Simulation summary

Co2AuSi4 in R-3m by r²SCAN → wavelength of the reflectance dip 490 nm, reflectance at the dip 36 %